Simulation summary

| Formula | Case | Functional | Remark | Result |
|---|---|---|---|---|
| unmodified copper (100) | ordered monolayer of the phosphonic acid C4H11O3P (R-PO(OH)2 → RPO3* + H2, R = butyl), 3.94 molecules/nm², 1 per cell | r2SCAN+rVV10 on rev-vdW-DF2 geometries | not checked against measurements | reaction energy per molecule relative to the uncoated surface and gas-phase molecules (negative = favorable) -1.98 eV; bare-substrate work function 4.66 eV |
| bare rutile SnO2(110) | ordered monolayer of the thiol C4H10S (R-SH → RS* + H*, R = butyl, H* on a surface anion), 2.33 molecules per nm², 1 per cell | optB88-vdW on rev-vdW-DF2 geometries | not checked against measurements; sensitive to the slab's thickness | reaction energy per molecule relative to the uncoated surface and gas-phase molecules (negative = favorable) -2.44 eV |
| bare anatase TiO2(101) slab | ordered monolayer of the carboxylic acid C13H26O2 (R-COOH → RCOO* + H*, R = dodecyl, H* on a surface anion), 5.17 molecules/nm², 2 per cell | rev-vdW-DF2 | not checked against measurements | reaction energy per molecule relative to the uncoated surface and gas-phase molecules (negative = favorable) -2.13 eV; reaction energy per unit area relative to the uncoated surface and gas-phase molecules (negative = favorable) -11.0 eV/nm² |
| clean monoclinic HfO2(001) | ordered monolayer of the alcohol C18H38O (R-OH → RO* + H*, R = octadecyl, H* on a surface anion), 3.79 molecules/nm², 1 per cell | BEEF-vdW on rev-vdW-DF2 geometries | not checked against measurements | reaction energy per molecule relative to the uncoated surface and gas-phase molecules (negative = favorable) -2.69 eV |
| unmodified ruthenium (0001) | ordered monolayer of the phosphonic acid C12H24F3O3P (R-PO(OH)2 → RPO3H* + ½ H2, R = 12,12,12-trifluorododecyl), 3.17 molecules/nm², 1 per cell | optB88-vdW on rev-vdW-DF2 geometries | not checked against measurements | reaction energy per molecule relative to the uncoated surface and gas-phase molecules (negative = favorable) -3.41 eV |
| bare α-Al2O3(0001) | ordered monolayer of the amine C8H19N (R-NH2 → RNH2*, R = octyl), 2.56 molecules per nm², 1 per cell | BEEF-vdW on rev-vdW-DF2 geometries | not checked against measurements | reaction energy per molecule relative to the uncoated surface and gas-phase molecules (negative = favorable) -2.09 eV |
| bare wurtzite ZnO(10-10) | ordered monolayer of the phosphonic acid C4H11O3P (R-PO(OH)2 → RPO3H* + H*, R = butyl, H* on a surface anion), 3.98 molecules/nm², 2 per cell | BEEF-vdW on rev-vdW-DF2 geometries | not checked against measurements; a proton has passed between the heads, so the equation gives their average form | reaction energy per molecule relative to the uncoated surface and gas-phase molecules (negative = favorable) -2.77 eV |
| (111) face of Si with one Si–H bond per top-layer atom | ordered monolayer of the alkyne C20H38 (Si-H* + R-C≡CH → Si-CH=CHR*, R = octadecyl), 3.13 molecules/nm², 2 per cell | optB88-vdW on rev-vdW-DF2 geometries | not checked against measurements | reaction energy per molecule relative to the uncoated surface and gas-phase molecules (negative = favorable) -4.02 eV |
| bare Au(111) | ordered monolayer of the thiol C4H10S (R-SH → RS* + ½ H2, R = butyl), 5.49 molecules per nm², 2 per cell | BEEF-vdW on rev-vdW-DF2 geometries | not checked against measurements; without the metal adatoms that real thiolates bind; without the herringbone reconstruction | reaction energy per molecule relative to the uncoated surface and gas-phase molecules (negative = favorable) -0.12 eV |
| unmodified molybdenum (110) | ordered monolayer of the carboxylic acid C7H6O2 (R-COOH → RCOO* + ½ H2, R = phenyl), 4.09 molecules/nm², 2 per cell | BEEF-vdW on rev-vdW-DF2 geometries | not checked against measurements; a carboxylate has bent over, and binds through its carbon too | reaction energy per molecule relative to the uncoated surface and gas-phase molecules (negative = favorable) -1.92 eV |
| bare TiN(100) | ordered monolayer of the phosphonic acid C2H7O3P (R-PO(OH)2 → RPO3H* + ½ H2, R = ethyl), 3.2 molecules per nm², 2 per cell | rev-vdW-DF2 | not checked against measurements | reaction energy per molecule relative to the uncoated surface and gas-phase molecules (negative = favorable) -3.22 eV; reaction energy per unit area relative to the uncoated surface and gas-phase molecules (negative = favorable) -10.3 eV/nm²; bare-substrate work function 3.18 eV |
| clean monoclinic ZrO2(-111) | ordered monolayer of the thiol C11H24S (R-SH → RS* + H*, R = undecyl, H* on a surface anion), 2.25 molecules/nm², 1 per cell | rev-vdW-DF2 | not checked against measurements | reaction energy per molecule relative to the uncoated surface and gas-phase molecules (negative = favorable) -2.29 eV; reaction energy per unit area relative to the uncoated surface and gas-phase molecules (negative = favorable) -5.2 eV/nm² |
| (0001) surface of β-Si3N4 with OH and NH coverages of 6.0 and 6.0 nm⁻² | ordered monolayer of the aminosilane C16H37NSi (O-H* + R-SiMe2(NMe2) → O-SiMe2R* + HNMe2, R = dodecyl), 2 molecules/nm², 1 per cell | rev-vdW-DF2 | not checked against measurements | reaction energy per molecule relative to the uncoated surface and gas-phase molecules (negative = favorable) -1.62 eV; reaction energy per unit area relative to the uncoated surface and gas-phase molecules (negative = favorable) -3.2 eV/nm² |
| bare Pt(111) | ordered monolayer of the thiol C18H38S (R-SH → RS* + ½ H2, R = octadecyl), 3.75 molecules per nm², 1 per cell | BEEF-vdW on rev-vdW-DF2 geometries | not checked against measurements | reaction energy per molecule relative to the uncoated surface and gas-phase molecules (negative = favorable) -2.36 eV; bare-substrate work function 5.90 eV |
| unmodified cobalt (0001) | ordered monolayer of the phosphonic acid C4H11O3P (R-PO(OH)2 → RPO3* + H2, R = butyl), 3.81 molecules/nm², 1 per cell | optB88-vdW on rev-vdW-DF2 geometries | not checked against measurements | reaction energy per molecule relative to the uncoated surface and gas-phase molecules (negative = favorable) -1.42 eV |
| bare Rh(111) | ordered monolayer of the thiol C4H10S (R-SH → RS* + ½ H2, R = butyl), 5.36 molecules per nm², 1 per cell | r2SCAN+rVV10 on rev-vdW-DF2 geometries | not checked against measurements | reaction energy per molecule relative to the uncoated surface and gas-phase molecules (negative = favorable) -2.26 eV; bare-substrate work function 5.25 eV |
| bare Cu2O(111) | ordered monolayer of the carboxylic acid C12H22O2 (R-COOH → RCOO* + H*, R = undec-10-enyl, H* on a surface anion), 4.84 molecules per nm², 3 per cell | rev-vdW-DF2 | not checked against measurements; a non-stoichiometric surface may be more stable; not every molecule is bonded to the surface; protons moved, so the layer isn't quite the equation's product; includes a rearrangement of the surface | reaction energy per molecule relative to the uncoated surface and gas-phase molecules (negative = favorable) -2.06 eV; reaction energy per unit area relative to the uncoated surface and gas-phase molecules (negative = favorable) -10.0 eV/nm² |
| bare monoclinic WO3(001) | ordered monolayer of the thiol C6H6S (R-SH → RS* + H*, R = phenyl, H* on a surface anion), 3.69 molecules per nm², 2 per cell | r2SCAN+rVV10 on rev-vdW-DF2 geometries | not checked against measurements; protons moved, so the layer isn't quite the equation's product | reaction energy per molecule relative to the uncoated surface and gas-phase molecules (negative = favorable) -1.18 eV |
| unmodified silver (111) | ordered monolayer of the thiol C11H24S (R-SH → RS* + ½ H2, R = undecyl), 5.56 molecules/nm², 2 per cell | r2SCAN+rVV10 on rev-vdW-DF2 geometries | not checked against measurements; without the metal adatoms that real thiolates bind | reaction energy per molecule relative to the uncoated surface and gas-phase molecules (negative = favorable) -1.68 eV |
| silanol-terminated (101) alpha-cristobalite SiO2 with 4.9 Q³ Si-OH sites per nm² | ordered monolayer of the silanetriol C11H26O4Si (O-H* + R-Si(OH)3 → O-Si(OH)2R* + H2O, R = 11-hydroxyundecyl), 2.45 molecules/nm², 1 per cell | rev-vdW-DF2 | not checked against measurements; the silanes aren't cross-linked | reaction energy per molecule relative to the uncoated surface and gas-phase molecules (negative = favorable) -1.63 eV; reaction energy per unit area relative to the uncoated surface and gas-phase molecules (negative = favorable) -4.0 eV/nm² |
| 4H-SiC(0001), with one OH on each top Si atom | ordered monolayer of the silanetriol C8H20O3Si (O-H* + R-Si(OH)3 → O-Si(OH)2R* + H2O, R = octyl), 4.07 molecules/nm², 1 per cell | optB88-vdW on rev-vdW-DF2 geometries | not checked against measurements; on the hexagonally stacked one of this polytype's two terraces; the silanes aren't cross-linked | reaction energy per molecule relative to the uncoated surface and gas-phase molecules (negative = favorable) -1.34 eV |